Computed values

Q: What does r2SCAN with HSE06 band edges give for a V_S center in SrS3 (P-421m) (site 4e at 0.18 0.68 0.47, in the growth that favours it most) (remark: further charges may be stable)?
A: The formation energy with Fermi level at valence band top (charge +2) is 0.66 eV, the formation energy with Fermi level at valence band top (charge +1) is 0.40 eV, the formation energy with Fermi level at valence band top (charge 0) is 0.86 eV and the formation energy with Fermi level at valence band top (charge -1) is 3.17 eV.

Task: estimate the r2SCAN result for the skutterudite IrAs3 (310) surface (outermost layer half a plane of Ir, subsurface As, from the bulk band edges).
Answer: electron affinity 3.79 eV

Task: estimate the r2SCAN result for the La4Co2Sn5 (001) surface (C2/m) (outermost layer Sn, subsurface 2 La).
Answer: outer atoms move out from slab middle (Sn) -0.13 Å

Task: estimate the r2SCAN+U result for the InVF4 (100) surface (C2/c) (outermost layer half a plane of In, subsurface F).
Answer: tensile surface stress averaged over directions 0.3 N/m

Task: estimate the r2SCAN with HSE06 band edges result for Se on Cd's site in CdZn4Se5 (I-4m2) (in the growth that favours it most).
Answer: formation energy with Fermi level in mid gap 1.40 eV

Q: What does r2SCAN+U give for the NaFeF3 (001) surface (Cmcm) (outermost layer F, subsurface Fe, from the bulk band edges)?
A: The ionization energy is 5.53 eV.

Task: estimate the r2SCAN+rVV10 result for Tl2CN2 (P-1).
Answer: layer thickness between outermost nuclei 3.85 Å, layer spacing in the crystal 5.52 Å and shortest contact between layers 3.41 Å

Q: What does r2SCAN with HSE06 band edges give for a V_Bi center in BiCuOSe (P4/nmm)?
A: The transition level above valence band (0/-1) is 0.00 eV, the transition level below conduction band (0/-1) is 1.13 eV, the transition level above valence band (-1/-2) is 0.00 eV, the transition level below conduction band (-1/-2) is 1.13 eV, the transition level above valence band (-2/-3) is 0.01 eV and the transition level below conduction band (-2/-3) is 1.12 eV.